{"formula": "Mg4PtAu", "sg": "R-3m", "xc": "r²SCAN", "resistivity times mean free path along worst axis [×10⁻¹⁶ Ω m²]": 14.3}
{"formula": "Co4InO8", "sg": "Cm", "xc": "r²SCAN+U shifted to the HSE06 gap", "refractive index at 589 nm (at 4° from a)": 2.68, "refractive index at 589 nm (along b)": 2.68, "refractive index at 589 nm (nearly perpendicular to the ab plane)": 2.93}